DFT results

## Al2Nb2C3 (#12)
RPA@r2SCAN results
formation energy: -0.07 eV per atom

## TaAu2Cu (#123)
PBEsol results
formation energy: -0.08 eV per atom

## Co2TiSnO6 (#146)
PBEsol results
formation energy: -1.64 eV per atom

## HfZr3In4N8 (#107)
PBEsol results
formation energy: -0.80 eV per atom

## V8AlGe2 (C2/m)
MACE-MPA-0 (machine-learned potential) results
formation energy: -0.22 eV per atom

## MnPt2Pd6 (#12)
r2SCAN results
remark: not the ground state
formation energy: -0.21 eV per atom

## BaHBr2 (#10)
r2SCAN results
formation energy: -2.00 eV per atom

## Ti3Ga2N (#213)
PBEsol results
formation energy: -1.03 eV per atom

## MgZr2Pt (#99)
PET-OMAD-S (machine-learned potential) results
formation energy: -0.51 eV per atom

## yttrium iodide (#148), freestanding sheet, 1-layer slab
rev-vdW-DF2 results
formation energy: -1.70 eV per atom

## Sc2IrO6 (#136)
HSE06 results
remark: doubtful: it includes the strain energy of another functional's geometry
formation energy: -2.17 eV per atom

## ZrCd (#129)
r2SCAN results
formation energy: -0.14 eV per atom

## AgAl5Se8 (#111)
PBEsol results
formation energy: -0.73 eV per atom

## HfPtS3Se (#6)
LDA results
formation energy: -1.03 eV per atom

## LaRhNiSnAs (#129)
r2SCAN results
formation energy: -0.87 eV per atom

## Pb4SnTe5 (I4/mmm)
PBEsol results
formation energy: -0.36 eV per atom

## Hf2CoNi3Si4 (P-4m2)
MS-PBEl results
remark: doubtful: it includes the strain energy of another functional's geometry
formation energy: -0.71 eV per atom

## RuAl5 (#140)
SevenNet-l3i5 (machine-learned potential) results
formation energy: -0.41 eV per atom

## NiAu2Sn4 (#12)
N12 results
remark: doubtful: it includes the strain energy of another functional's geometry
formation energy: -0.20 eV per atom

## Fe4Co (#69)
HSE06 results
remark: doubtful: it includes the strain energy of another functional's geometry
formation energy: -0.11 eV per atom

## Ag9Cu (#10)
PBEsol results
formation energy: 0.03 eV per atom

## HfTaS3Se (#6)
LDA results
remark: doubtful: it includes the strain energy of another functional's geometry
formation energy: -1.33 eV per atom

## lithium indium diselenide (#166)
PET-OMAD-S (machine-learned potential) results
formation energy: -0.81 eV per atom

## CsO3Br (#160)
HSE06 results
formation energy: -0.59 eV per atom
experimental value: formation enthalpy -376 kJ/mol, or -0.779 eV/atom (hexagonal)